Computed values

One impact of a neutral 50 eV Ar atom on monoclinic HfO2(-111) after fluorination to a coverage of 18.3 F/nm² (incident along the normal, on a line that passes 1.14 Å from F 1.0 Å above the top and 1.30 Å from Hf 0.5 Å below the top, slab at 0 K, depths below the host's highest atom, negative above it) was studied in r²SCAN molecular dynamics (remark: one trajectory, not a mean), where its slab kinetic energy at 0.6 fs equals 0.00 eV, its slab kinetic energy at 4.6 fs equals 0.00 eV, its slab kinetic energy at 8.7 fs equals 0.01 eV, its slab kinetic energy at 12.9 fs equals 0.52 eV, its slab kinetic energy at 17.4 fs equals 5.47 eV and its slab kinetic energy at 22.4 fs equals 9.82 eV.

Within r²SCAN molecular dynamics, one impact of a neutral 15 eV He atom on adsorbate-free W(100) (incident along the normal, on a line that passes 0.19 Å from W 1.5 Å below the top and 0.21 Å from W 4.7 Å below the top, slab at 0 K, depths below the host's highest atom, negative above it) (remark: one trajectory, not a mean) is found to have a slab kinetic energy at 14.7 fs of 0.36 eV, a slab kinetic energy at 18.3 fs of 0.96 eV, a slab kinetic energy at 23.8 fs of 0.99 eV, a slab kinetic energy at 26.4 fs of 0.95 eV, a slab kinetic energy at 28.9 fs of 0.90 eV and a slab kinetic energy at 33.9 fs of 0.77 eV.